{"compound": "gaseous Rh(OH)⁻", "system": "doublet, anion of: hydroxorhodium", "method": "PBE0-D3(BJ)//ωB97X-D3(BJ)", "remark": "a ground state's spin is unsure", "electronic energy difference E(quartet) − E(doublet) [eV]": 0.02}
{"compound": "an adlayer of MeCp on Rh(111)", "system": "1.01 nm² cell", "method": "rev-vdW-DF2", "remark": "not checked against measurements", "E_form per adsorbate (mean, 1.0 nm⁻², reference states CH4(g), H2(g)) [eV]": 4.04, "E_form per adsorbate (mean, 2.0 nm⁻², reference states CH4(g), H2(g)) [eV]": 4.16, "E_form per adsorbate (mean, 3.0 nm⁻², reference states CH4(g), H2(g)) [eV]": 4.49}
{"compound": "the reaction N2H4* + O* → NH2NH* + OH* on Ru(0001) precovered with 11.8 O per nm²", "system": "1.02 nm² cell", "method": "harmonic transition-state theory on r2SCAN+rVV10//rev-vdW-DF2", "remark": "the same calculation in rev-vdW-DF2 missed its lab check on clean surfaces' barriers; the barrier may be too low, as DFT didn't follow the whole path", "log10 of the forward rate constant in s⁻¹ at 200 °C, per site at unit coverages": 4.1, "log10 of the forward rate constant in s⁻¹ at 300 °C, per site at unit coverages": 5.6, "log10 of the forward rate constant in s⁻¹ at 400 °C, per site at unit coverages": 6.7, "log10 of the backward rate constant in site⁻¹ s⁻¹ at 300 °C and unit coverages": 2.9}
{"compound": "gaseous AcOMe", "system": "name: methyl acetate", "method": "ωB97M-V without VV10//ωB97X-D3(BJ)", "net dipole moment [D]": 1.89, "α_iso (static, electronic) [Å^3]": 6.84}
{"compound": "Pd8In2Se", "space_group": "P4/mmm", "system": "r2SCAN structure", "method": "LAK + Boltzmann transport with a constant mean free path", "remark": "the same calculation in r2SCAN missed its lab check", "ordinary Hall coefficient R0 at 295 K in a weak field parallel to a (negative for electron-like carriers) [×10⁻¹⁰ m³/C]": 4.08, "initial slope dρ_H/dB of the ordinary Hall resistivity at 295 K for B ∥ c (negative if electron-like) [×10⁻¹⁰ m³/C]": 0.588, "orientation-averaged normal Hall coefficient at 295 K (low field, negative for n-type conduction) [×10⁻¹⁰ m³/C]": 2.91}
{"compound": "a-HfO2 slab with 6.7 surface OH per nm²", "system": "reaction [C5H9O2]* + Hf(NMe2)4 → NMe2* + [C5H9O2]Hf(NMe2)3* (Hf(NMe2)4 = tetrakis(dimethylamido)hafnium) at a full inhibitor layer of pivalic acid (bound by tBuCOOH + OH* → C5H9O2* + H2O; 3.3 per nm²), 1.19 nm² cell", "method": "optB88-vdW//r2SCAN+rVV10", "remark": "not checked against measurements; a chelated product may be lower; a product has no bond to the surface, and might desorb; one patch of a glass that a learned potential made", "reaction energy from the separated reactants to the adsorbed products [eV]": 0.04}
{"compound": "amorphous In-Ga-Zn-O (In:Ga:Zn = 3:1:2)", "system": "O atom (bonded to 1 Ga and 3 Zn at 1.87 to 2.26 Å), defect-free, quenched sample 5", "method": "HSE06 on r2SCAN geometries", "remark": "such values missed their lab check; a learned potential made the glass", "¹⁷O quadrupole coupling constant (C_Q) [MHz]": -4.02}
{"compound": "aqueous-phase ligand exchange [Cu(H2O)4]⁺ + C5HF6O2⁻ → [Cu(C5HF6O2)(H2O)2] + 2 H2O", "system": "ligand, in any protonation state: hexafluoroacetylacetonate", "method": "r2SCAN-D4/SMD//B3LYP-D4 with no outer waters", "remark": "the same calculation in ωB97M-V/SMD missed its lab check; the method's mean absolute error on like measurements is 8.8 log units", "lg K for complex formation at 25 °C": 6.5}
{"compound": "amorphous InGaZnO4", "system": "O atom (neighbours Zn at 1.92 Å (which has 4 O), In at 2.08 Å (5 O), In at 2.08 Å (5 O); 3.91 Å from the defect) at an O vacancy (charge 0; the missing O was bonded to 2 In and 2 Zn; nearest metals In at 1.4 Å, Zn at 1.8 Å, In at 2.4 Å, Zn at 2.8 Å and In at 3.8 Å)", "method": "LAK ΔSCF on r2SCAN geometries", "remark": "not checked against measurements; a learned potential made the glass", "core-electron binding energy shift ΔCEBE of O 1s from the O mean in the defect-free film [eV]": -0.68}
{"compound": "iridium (Ir)", "space_group": "Fm-3m", "system": "substitutional Cr (Ir site) at the 1/2⟨110⟩ dislocation of edge character, Burgers vector 1/2⟨110⟩, line along ⟨112⟩, glide plane (111), one defect per 9.4 Å of line", "method": "PBEsol", "Cr nearest-neighbour distance in bulk [Å]": 2.67, "q_Löwdin(Cr), bulk [e]": 0.29}
{"compound": "HfOsGe", "space_group": "P-62m", "method": "r2SCAN", "a [Å]": 6.689, "cell parameter along the c axis [Å]": 3.784}
{"compound": "gas-phase dissociative electron attachment e⁻ + ZnEt(NCO) → ZnEt + NCO⁻", "method": "PBE0-D3(BJ)//ωB97X-D3(BJ)", "remark": "not checked against measurements", "Eth (thermochemical, 0 K) [eV]": 1.06}
{"compound": "a Si dangling bond (backed by two Si and one O) near the interface of Al2O3 on Si(001)", "system": "0.6 Å into the Si from interface 1, the upper (001) face of Si against Al2O3", "method": "HISS", "remark": "one site in one model; the same calculation in HSE06 failed its lab check", "E(+1/0) − EV, with EV of Si [eV]": 0.67, "E(0/-1) − EV, with EV of Si [eV]": 1.29}
{"compound": "amorphous In2O3", "system": "O atom (bonded to 3 In at 2.12 to 2.21 Å), defect-free, quenched sample 2", "method": "LAK on r2SCAN geometries", "remark": "such values missed their lab check; a learned potential made the glass", "¹⁷O quadrupole coupling constant (C_Q) [MHz]": -2.78}
{"compound": "tungsten disilicide (WSi2)", "space_group": "I4/mmm", "system": "C11b structure, under a constant hydrostatic pressure of 8 GPa, in tension along [100], other stresses relaxed, stress and strain counted from the hydrostatic state", "method": "RPBE", "remark": "not checked against measurements; in r2SCAN an instability sets in before the peak", "ideal tensile strength (first maximum of the true stress) [GPa]": 37.4, "engineering strain at the peak of the tensile stress–strain curve [%]": 14.5}
{"compound": "gaseous HOSiH2OSiH2OSiH2OSiH2Cl", "method": "ωB97X-D3(BJ)", "net dipole moment [D]": 1.80}
{"compound": "hydroxylated wurtzite ZnO(0001) (5.6 bridging OH/nm²)", "system": "surface Zn atom (bonded to 3 O, and to Cl of the adsorbate; 1.4 Å below the adsorbate-free surface's top heavy atom) beside the adsorbed product of the step O-H* + AlCl3 → O-AlCl2* + HCl, coverage 0.92 per nm²", "method": "r2SCAN ΔSCF on r2SCAN+rVV10 geometries", "remark": "its lab check passed, but had no case like this; the slab has an unscreened polarization field; the slab's own field lowers the top's lines by roughly 0.2 eV against the substrate's; the product may have lower forms", "Zn 2p3/2 BE shift from the substrate signal [eV]": 0.44, "Zn 2p3/2 XPS shift due to initial-state effects, measured from the substrate's own peak [eV]": 0.40}
{"compound": "aluminum (Al)", "space_group": "Fm-3m", "system": "freestanding (100) thin film (t = 1.79 nm), 9 atomic layers, 300 K, current along [011]", "method": "r2SCAN", "remark": "not checked against measurements", "ballistic-limit G/W [G₀/nm]": 30.7, "ballistic conductance per unit area [×10¹⁵ S/m²]": 1.33, "(G_bal/A)/(G_bal/A)_bulk": 0.965, "conductivity normalised by its bulk value at the same constant τ": 0.904}
{"compound": "the reaction CH3CH2C* → CH3CHC* + H* on Al-terminated Al3Ta(110)", "method": "optB88-vdW//rev-vdW-DF2", "remark": "the same calculation in rev-vdW-DF2 missed its lab check", "reaction barrier measured from the adsorbed reactant [eV]": 1.12}
{"compound": "amorphous In-Ga-Zn-O (In:Ga:Zn = 4:2:3)", "system": "O atom (bonded to 1 In and 2 Ga at 1.84 to 2.09 Å), defect-free, quenched sample 6", "method": "r2SCAN with semicore states", "remark": "such values missed their lab check; a learned potential made the glass", "¹⁷O quadrupole coupling constant (C_Q) [MHz]": 5.21}
{"compound": "all-amorphous ZrO2-on-Al2O3 stack", "system": "O vacancy (charge 0; 3.1 Å into the amorphous Al2O3 from the interface; nearest its centre are Al at 1.4 Å, Al at 1.6 Å and O at 2.4 Å) in a stack", "method": "PBEsol on HSE06 geometries", "remark": "atoms' shifts narrowly missed their lab check; one small model of the interface; includes a wider rearrangement of the stack", "initial-state shift in the 2p binding energy of one aluminum atom caused by the defect centered 3.1 Å away [eV]": 0.05, "initial-state shift in the 1s binding energy of one oxygen atom caused by the defect centered 3.3 Å away [eV]": -0.09, "initial-state shift in the 2p binding energy of one aluminum atom caused by the defect centered 3.4 Å away [eV]": 0.04, "initial-state shift in the 1s binding energy of one oxygen atom caused by the defect centered 3.4 Å away [eV]": 0.07}
{"compound": "monoclinic ZrO2 of space group P21/c doped with Ga at a 3.12% cation-site fraction and F at a 1.56% anion-site fraction", "system": "stress-free, one quasi-random Zr31GaO63F cell", "method": "r2SCAN", "tr(ε^S)/3 (static, relative)": 19.8, "smallest principal static relative permittivity, strain-clamped": 16.4, "middle principal static relative permittivity at fixed strain": 20.8, "maximum principal static dielectric constant, strain-clamped": 22.1}
{"compound": "electron-induced loss of a singly charged chlorine cation from gas-phase GaClBr2 leaving neutral GaBr2 and 2 free electrons", "method": "CCSD(T)//ωB97X-D3(BJ)", "remark": "not checked against measurements", "Eth (thermochemical, 0 K) [eV]": 16.99}
{"compound": "near-interface Si dangling bond with three N back-bonds at Si3N4 on both polar faces of Al0.25Ga0.75N", "system": "5.1 Å into the amorphous Si3N4 from interface 2, the N face, (000-1), of Al0.25Ga0.75N against Si3N4, total charge 0, reaction: Si-H + H′2 → Si-H′ + HH′", "method": "HSE06 + transition-state theory with a kT/h prefactor", "remark": "one path at one site in one model; the products have a lower arrangement; not checked against measurements", "common logarithm of the zero-point-corrected back-reaction rate in s⁻¹ at 125 °C": 5.9, "common logarithm of the zero-point-corrected back-reaction rate in s⁻¹ at 400 °C": 9.0}